Simulation summary

crystal  space group  system  functional  remark  result
ZnO(0001) (wurtzite, hydroxylated, 5.6 bridging OH/nm²)  -  C atom (bonded to O and 2 C) of intact adsorbed hexafluoroacetylacetone (enol), areal coverage of 0.92 per square nanometer  r2SCAN+rVV10  the slab has an unscreened polarization field; a bond of the surface opens  C–O bond length 1.32 Å; min. C-C bond distance 1.35 Å; maximum C–C bond length 1.52 Å; z coordinate relative to the highest non-hydrogen atom of the slab without adsorbate 1.4 Å
bare Cu2O(111)  -  C atom (bonded to O and 2 C) of intact adsorbed hexafluoroacetylacetone (enol), coverage 0.81 per nm²  r2SCAN+rVV10  another termination may be more stable; the surface is metastable, as it has a lower form; includes a rearrangement of the slab; at best metastable, as a reacted form is lower  C–O bond length 1.24 Å; min. C-C bond distance 1.44 Å; maximum C–C bond length 1.55 Å; z coordinate relative to the highest non-hydrogen atom of the slab without adsorbate 1.9 Å
α-Al2O3  R-3c  C on O's site next to Zr on Al's site, charge +1, C1 symmetry  HSE06 at r2SCAN's lattice  -  C-O bond distance at the defect in the 80-site cell with one k-point 1.649 Å
amorphous InGaZnO4 with 6.9 OH per nm²  -  C atom (in a molecule with no bond to the surface; bonded to O and Mo; one of 6 alike) of intact adsorbed Mo(CO)6, coverage 0.86 per nm²  r2SCAN+rVV10  one small patch, and a learned potential made the glass; the surface is metastable, as it has a lower form  C–O bond length 1.14 Å; C–Mo bond length 2.05 Å; z coordinate relative to the highest non-hydrogen atom of the slab without adsorbate 4.1 Å
hydroxylated (-111) surface of monoclinic HfO2 with 2.3 terminal and 2.3 bridging OH groups per nm²  -  C atom (bonded to O and Co, and to O of the surface) of intact adsorbed Co(CO)3(NO), areal coverage of 0.76 per square nanometer  r2SCAN+rVV10  a bond of the surface opens  C–O bond length 1.27 Å; C–Co bond length 1.90 Å; adsorbate–surface C–O bond length 1.32 Å; z coordinate relative to the highest non-hydrogen atom of the slab without adsorbate 0.5 Å